Compound; Case; Method; Length of the newly formed Ga–Cl bond in the product [angstrom]
GaP(110) (clean surface); "etch step *GaCl + Cl2(g) → *GaCl-Cl + Cl (on 1 P), where Cl is shared with Ga (Cl2 splitting its Cl-Cl bond; once the site has reacted with 1 Cl2), 1.25 nm² surface cell"; r2SCAN+rVV10; 2.34